Crystal, Symmetry, System, Functional, Remark, p contribution to the site's PAW-sphere spin magnetisation [electrons]
monoclinic ZrO2, -, "pair made of a Sc dopant on a Zr site and a N dopant on an O site, charge +1, spin 1/2, on the O site with 3 Zr at a mean 2.09 Å, about C1 symmetry, nucleus: N with 1 O at 1.38 Å, 1 Sc at 2.13 Å and 1 Zr at 2.25 Å, part of the defect and with the most spin", HSE06, -, 0.521
GaN, -, "Mo in an interstitial position, charge +2, spin 1, about Cs symmetry, nucleus: N with 4 Ga at 1.99 to 2.06 Å and 1 Mo at 2.25 Å, 2.25 Å from the atom with the most spin, mean of 2 alike", HSE06, -, 0.029
low quartz (SiO2), -, "pair made of Li in an interstitial position and a Zr dopant on a Si site, charge 0, spin 1/2, about C2 symmetry, nucleus: O with 1 Si at 1.58 Å, 1 Li at 1.82 Å and 1 Zr at 2.08 Å, 2.08 Å from the atom with the most spin, mean of 2 alike", HSE06, -, 0.013
alpha-Al2O3, "R-3c, no. 167", "pair made of Cu in an interstitial position and a N dopant on an O site, charge +1, spin 1/2, about C1 symmetry, nucleus: N with 4 Al at 1.88 to 2.00 Å and 1 Cu at 1.90 Å, part of the defect, 1.9 Å from the atom with the most spin", HSE06, -, 0.114
cubic In2O3, -, "pair made of a N dopant on an O site and a Mg dopant on an In site, charge +2, spin 1, on the In site with 6 O at a mean 2.19 Å, about C1 symmetry, nucleus: N with 1 O at 1.26 Å, 1 Mg at 2.33 Å and 2 In at 2.51 to 2.55 Å, part of the defect and with the most spin", HSE06, -, 0.825
ferroelectric orthorhombic HfO2, -, "pair made of a Ta dopant on a Hf site and an Al dopant on a Hf site, charge +1, spin 1/2, about C1 symmetry, nucleus: O with 3 Hf at 2.02 to 2.22 Å, 2.68 Å from the atom with the most spin", HSE06, the electron may be partly the host's own, 0.046
HfZrO4, Pc, "Mg on Hf's site next to N on O's site, polar orthorhombic phase, Hf and Zr in alternate (001) planes, charge +2, spin 1/2, on the O site with 2 Hf and 1 Zr at a mean 2.11 Å, about C1 symmetry, nucleus: O with 1 N at 1.36 Å, 2 Zr at 2.25 to 2.40 Å and 1 Mg at 2.33 Å, 1.36 Å from the atom with the most spin", HSE06, -, 0.095
AlN, -, "pair made of a Li dopant on an Al site and a Ca dopant on an Al site, charge 0, spin 1/2, about C1 symmetry, nucleus: N with 4 Al at 1.86 to 1.90 Å, 2.84 Å from the atom with the most spin", HSE06, -, 0.017